Calculations on the Sb_Ga defect in β-Ga2O3 in C2/m, #12 (Ga(oct) site, charge state 0, [defect] = 1 × 10²⁰ cm⁻³, directional average) with PBEsol (partly with r²SCAN force constants) + T-matrix and Boltzmann transport (remark: the same calculation in r2SCAN missed its lab check) yield a thermal conductivity (lattice part, 200 K) of 18.2 W m⁻¹ K⁻¹, a thermal conductivity (lattice part, 400 K) of 9.63 W m⁻¹ K⁻¹ and a thermal conductivity (lattice part, 600 K) of 6.69 W m⁻¹ K⁻¹.
With DFT (r2SCAN), we obtain for an In atom (bonded to 5 O; 2.65 Å from the defect) at interstitial H (charge +1; as a hydroxyl; nearest metals In at 2.6 Å, In at 2.6 Å, In at 2.7 Å, In at 3.1 Å and In at 3.3 Å) in am-In2O3 (remark: not checked against measurements; a learned potential made the glass; without the cell's charged background, about 0.2 eV higher per unit of positive charge; with the core hole its sign may differ) an initial-state In 1s core-level binding energy shift relative to the In average in the defect-free film of 0.20 eV and a change in the atom's initial-state In 1s binding energy on introducing the defect of 0.38 eV.
With DFT (r2SCAN), we obtain for an In atom (bonded to 5 O; 3.47 Å from the defect) at an O vacancy holding two H (charge 0; as two H on metals; the missing O was bonded to 2 In and 1 Ga; nearest metals Ga at 1.8 Å, In at 2.3 Å, In at 2.4 Å, Ga at 3.2 Å and Ga at 3.4 Å) in low-density amorphous InGaZnO4 (5.24 g/cm³) (remark: such values missed their lab check, which had only other elements; a learned potential made the glass) a ¹¹⁵In quadrupolar coupling constant C_Q of 187 MHz and a quadrupolar asymmetry parameter ηQ of 0.75.
Calculations on the reaction Ru(C6H6)(tmm)* → Ru(cyclo[CCHCHCHCHCH])(tmm)* + H* on Ru(0001) (tmm: trimethylenemethane) with rev-vdW-DF2 (remark: this method missed its lab check) yield a forward activation barrier from the adsorbed reactant of 0.70 eV and an apparent activation energy relative to the gas-phase reactant of -1.04 eV.
Calculations on silicon–hydrogen bond scission in Si(OH)F2-H on reaction with OH⁻ under aqueous conditions (1 M etchant, 3 more waters treated explicitly, associative channel) with ωB97M-V/SMD//B3LYP-D4 (remark: this method missed its lab check) yield a ΔEel(separated reactants → reactant complex) of -102.5 kJ/mol, a ΔEel(separated reactants → TS1, Si–O formation + 2 H transfers) of -53.8 kJ/mol, a ΔEel (separated reactants → INT1 adduct) of -134.8 kJ/mol, a ΔE_elec of the Si–H bond-breaking transition state TS2 vs. separated reactants of -37.4 kJ/mol, a ΔEel(separated reactants → IM2, bond broken and new group on the central atom) of -50.4 kJ/mol and a ΔE(TS3) vs. separated reactants (2 H transfers) of -32.9 kJ/mol.
With ωB97M-V//ωB97X-D3(BJ), we obtain for the gas-phase dissociation Cr(CO)3⁺ → Cr(CO)2⁺ + CO (remark: not checked against measurements) a 0 K dissociation energy of 0.73 eV.
Calculations on the reaction O-H* + MoOF4 → O-MoOF3* + HF at a full inhibitor layer of (dimethylamino)trimethylsilane (bound by SiMe3(NMe2) + H* → SiC3H9* + C2H7N; 2.8 per nm²) on a-SiO2 (4.1 OH/nm²) (1.45 nm² surface unit cell) with r²SCAN+rVV10 (remark: an unconfirmed saddle; one patch of a glass that a learned potential made; the slab has a lower form) yield a r‡(H–F) for the reacting atoms of 1.16 Å, a r‡(Mo–O) for the reacting atoms of 2.09 Å, a r‡(O–H) for the reacting atoms of 1.17 Å and a r‡(Mo–F) for the reacting atoms of 2.21 Å.
Calculations on the Sn_Si–Cu_i complex in diamond cubic Si in Fd-3m, #227 (charge +1, atom: Sn with 4 Si at 2.53 to 2.59 Å and 1 Cu at 2.77 Å, part of the defect) with PBEsol ΔSCF on r²SCAN geometries (remark: such values missed their lab check, which had only other elements; one k-point can split like atoms by about 0.3 eV) yield a Sn 3d binding energy minus that of tin substituting for silicon in charge state 0 of 0.41 eV.
Calculations on interstitial F in wurtzite BeO in P63mc (charge -1) with DFT (r2SCAN) yield a smallest eigenvalue of the on-site force-constant matrix of F of 21.0 eV/Å², an intermediate principal value of the onsite force-constant tensor Φii of the fluorine atom of 28.0 eV/Å² and a largest eigenvalue of the on-site force-constant matrix of F of 28.0 eV/Å².
Calculations on Te(SiMe3)2 adsorbed on hydroxylated α-Al2O3(0001), with 15.3 bridging OH per nm² (undissociated, 0.73 molecules/nm²) with r²SCAN+rVV10 yield an adsorbate charge state from Bader charge analysis (net charge, electron gain negative) of 0.04 e and a vacuum energy level shift on adsorption of -0.14 eV.
Calculations on gaseous Si(CH3)3(N(C(CH3)(NCH(CH3)2))(CH(CH3)2)) (10 Pa in 100 Pa N2) with unimolecular rate theory on ωB97M-V//PBE0-D3(BJ) (remark: this method missed its lab check on main-group rates; faster routes may be missing) yield a common logarithm of the upper bound to the total one-step unimolecular thermal decomposition rate in s⁻¹ at 100 °C of -21.2, a common logarithm of the upper bound to the total one-step unimolecular thermal decomposition rate in s⁻¹ at 200 °C of -13.5, a common logarithm of the upper bound to the total one-step unimolecular thermal decomposition rate in s⁻¹ at 300 °C of -7.7, a common logarithm of the upper bound to the total one-step unimolecular thermal decomposition rate in s⁻¹ at 400 °C of -3.4 and a conservative (lower-bound) decomposition temperature, total one-step unimolecular rate of 0.01 s⁻¹ of 440 °C.
Calculations on the reaction AlHF* → AlH* + F* on Al/Ni-terminated NiAl(110) with rev-vdW-DF2 (remark: this method puts whole depositions too far uphill) yield a surface reaction energy ΔE, each adsorbate in its own cell of 0.81 eV.
With PBE0-D3(BJ)//ωB97X-D3(BJ), we obtain for the gas-phase ion-pair formation e⁻ + AlCl2(dmp) → AlCl(dmp)⁺ + Cl⁻ + e⁻ (dmp: 3-dimethylaminopropyl) (remark: not checked against measurements) a thermodynamic threshold energy at 0 K of 7.09 eV.
With harmonic transition-state theory on r²SCAN+rVV10//rev-vdW-DF2, we obtain for the surface reaction Al(CH3)F2_ads → AlF2_ads + CH3_ads over Mo(321) (remark: the same calculation in rev-vdW-DF2 missed its lab check on barriers) a log10 of the forward rate constant in s⁻¹ at 200 °C of 11.9, a log10 of the forward rate constant in s⁻¹ at 300 °C of 12.0, a log10 of the forward rate constant in s⁻¹ at 400 °C of 12.1, a base-10 logarithm of the per-site reverse rate constant in s⁻¹ at 300 °C and unit coverages of 6.6 and a log10 of the reactive sticking probability at 300 °C of 0.0.
Calculations on a bilayer of α-In2Se3-type In2S3 (fourfold side down) on α-In2Se3-type In2S3 (fourfold side up) sliding from AcBbA BcCaB to AcBbA CaAbC stacking (sites lettered from the bottom, anions in capitals) with rev-vdW-DF2 (remark: the same calculation in r2SCAN+rVV10 missed its lab check; a layer's own planes slip at some shifts, so it may keep its form only by symmetry; sensitive to the choice of valence shells) yield a domain wall (DW) width (shear type, Frenkel-Kontorova estimate) of 3.59 nm.
With r²SCAN+rVV10, we obtain for an MFM capacitor at 0 V (ferroelectric: Pca21 Hf0.5Zr0.5O2 (001), both electrodes: Si-terminated CoSi2 (001)) (6 cation planes thick, ordered alloy, fluorite-type CoSi2 strained to fit the film, abrupt single-domain model, polarization counted from cubic fluorite, at the interface that the polarization points away from) (remark: not checked against measurements; the electrode is strained by up to 5.1%) a 2D density of O(film)···Si(electrode) close contacts of 7.6 per nm², a smallest interatomic separation between film-side O and electrode-side Si of 1.68 Å, an average O–Si contact length (O in the film, Si in the electrode) of 1.68 Å, a 2D density of Zr(film)···Si(electrode) close contacts of 11.4 per nm², a smallest interatomic separation between film-side Zr and electrode-side Si of 3.15 Å and an average Zr–Si contact length (Zr in the film, Si in the electrode) of 3.31 Å.
Calculations on CH3N(CH3)CHCN(CH3)CH3(ads) on Co(0001) with optB88-vdW//rev-vdW-DF2 (remark: the same calculation in rev-vdW-DF2 missed its lab check) yield a formation energy w.r.t. CH4(g) + NH3(g) + H2(g) of 5.05 eV.
With PBE0-D3(BJ), we obtain for the gas-phase reaction TeEtCl → TeCl + Et a Te-C internuclear distance to the outgoing ligand in the undissociated reactant of 2.140 Å, a total bond order to the leaving ligand (Wiberg-Mayer analysis) of 0.97, a relaxed force constant of the cleaved bond, before cleavage of 203 N/m, a q_Bader(leaving ligand) in the reactant of -0.14 e and a vertical bond dissociation energy, electronic energy only of 273 kJ/mol.
Calculations on wurtzite GaN co-doped with Zn (4.17% of cation sites) and Hf (4.17% of cation sites) (fully relaxed, single Ga44Zn2Hf2N48 SQS) with DFT (r2SCAN) (remark: not checked against measurements) yield an a-axis lattice constant of 3.204 Å and a c-axis length of 5.199 Å.
Calculations on the isolated neutral Pd–Ba diatomic system (lowest-energy electronic solution found, vs. two non-interacting atoms) with scalar-relativistic ωB97M-V (remark: not checked against measurements) yield a V(r = 1.4 Å) of 41.47 eV, a V(r = 1.5 Å) of 25.59 eV, a V(r = 1.6 Å) of 15.36 eV, a V(r = 1.8 Å) of 4.542 eV, a V(r = 2 Å) of 0.222 eV and a V(r = 2.2 Å) of -1.372 eV.
With HSE06 on r²SCAN+rVV10 geometries, we obtain for a rock-salt MgO supercell with 1 of its 16 Mg atoms replaced by Be ((001) layer biaxially strained by 0%, R3m space group) (remark: not checked against measurements) a calculated bandgap energy of 6.5 eV.
Calculations on SiHCl2 adsorbed on the Si-terminated C54 TiSi2(111) surface with r²SCAN+rVV10//rev-vdW-DF2 (remark: the same calculation in rev-vdW-DF2 missed its lab check) yield a formation energy w.r.t. HCl(g) + SiH4(g) + H2(g) of -2.29 eV.
With rev-vdW-DF2, we obtain for O in place of one Al atom 2.2 Å below the Al/Rh-terminated RhAl(110) surface (O relaxes off the site) (remark: this method missed its lab check on pure metals; metastable, as the impurity lies over 1 eV lower away from the site) an E_sub (O from H2O(g) − H2(g), Al to Al(s)) of 5.53 eV and a segregation energy ΔE_seg referenced to a like site 4.3 Å beneath the surface (negative values favour this site) of 0.34 eV.
With DFT (r2SCAN), we obtain for the Cl_O–H_i complex in m-ZrO2 (ground-state structure at each charge state q) (remark: not checked against measurements) a relaxation volume in charge state +2 with the Fermi level at the valence band maximum of 2.2 Å^3, a defect relaxation volume in charge state +2 at EF = E_CBM of 2.5 Å^3, a change in formation energy per unit tensile biaxial strain in the (001) plane for charge state +2 with the Fermi level at the valence band maximum of -226 meV/% and a dE^f/dε under [100] uniaxial tension, charge state +2, EF = EV of 54 meV/%.
Calculations on the Cu_i defect in 1T-HfS2 in P-3m1, #164 with r²SCAN+rVV10 yield a dNN(Cu–S) at q = +1 of 2.25 Å.
With ωB97M-V//r²SCAN+rVV10, we obtain for the reaction HfCl4 → HfCl3* + Cl* at a full inhibitor layer of butanethiol (bound by BuSH + OH* → C4H9S* + H2O; 3.3 per nm²) on a-HfO2 (6.7 OH/nm²) (1.19 nm² surface unit cell) (remark: not checked against measurements; an unconfirmed saddle; one patch of a glass that a learned potential made) an ETS relative to the separated reactants of -1.12 eV, an ETS − EIS, with the adsorbed state as initial state (IS) of 0.59 eV and a change in transition-state energy on inhibition, inhibited minus uninhibited, most favourable site on each surface of 1.43 eV.
Calculations on interstitial O in wurtzite AlN in P63mc (charge -1, spin 1/2, about Cs symmetry, nucleus: Al with 5 N at 1.92 to 2.05 Å, 2.05 Å from the atom with the most spin) with hybrid DFT (HSE06) (remark: this charge is never the stable one) yield a ²⁷Al quadrupolar coupling constant of 2.23 MHz, an electric field gradient asymmetry parameter of 0.76, a spin-up minus spin-down electron count in the atom's Voronoi cell of 0.018 electrons, a s-orbital spin population in the atom's PAW sphere of -0.002 electrons, a p-orbital spin population in the atom's PAW sphere of 0.006 electrons and a d-projected spin magnetization within the atom's PAW sphere of 0.009 electrons.
Calculations on gaseous Rh(MeCp)(C2H4)⁻ (doublet, anion of: (ethylene)(methylcyclopentadienyl)rhodium) with ωB97X-D3(BJ) yield a Hirshfeld partial charge on rhodium of 0.16 e, a Hirshfeld charge of the methylcyclopentadienyl group of -0.64 e, a Hirshfeld group charge of the ethene (C2H4) moiety of -0.52 e, a Hirshfeld spin on Rh of 0.81, a methylcyclopentadienyl Hirshfeld spin population of 0.16 and a Hirshfeld spin population on the ethylene ligand of 0.03.
With r²SCAN+rVV10, we obtain for Pb single atom on pristine 1T-phase TiS2 monolayer, free-standing (initial adsorption site, periodic layer of 48 atoms per supercell) an adatom-side work function of 4.79 eV.
With PBEsol on rescaled r²SCAN geometries, we obtain for a free-standing 1.9 nm thick (110) film of RuAl in Pm-3m (9 atomic layers, with 7.9 O atoms/nm² adsorbed in an ordered layer on the top face, 300 K, current along [001]) (remark: not checked against measurements; functionals differ widely on its moments) a G_ball/W of 28.8 G₀/nm, a Sharvin conductance per unit cross section GSh/A of 1.18 ×10¹⁵ S/m², a (G_bal/A)/(G_bal/A)_bulk of 0.919, a conductivity relative to bulk at the same constant relaxation time of 0.685 and a ballistic conductance relative to the clean film along the same crystal direction of 0.959.
With RPBE//r²SCAN+rVV10, we obtain for the reaction In(CH3)3(g) → In(CH3)2* + CH3* (dissociative adsorption; In(CH3)2 goes to the As atom and CH3 to the Ga atom) at two bonded surface atoms (bare Ga and bare As) on clean (2×2)-reconstructed GaAs(111)A surface (surface cell area 1.66 nm²) (remark: not checked against measurements) an adsorption energy before reaction (negative if bound) of 0.23 eV and an E_rxn (product vs. separated reactants) of -0.31 eV.
With PBEsol on rescaled r²SCAN geometries, we obtain for a free-standing 1.13 nm thick (112) film of NbAs in I41md (10 atomic layers, unlike faces with the top one Nb-terminated) (remark: this method missed its lab check on elements' work functions) a WF (avg. of top and bottom faces) of 4.18 eV.